Simulation summary

[PBEsol] HfGeSi2O8 (space group Imm2): largest Si–ligand distance in the first coordination shell = 2.001 Å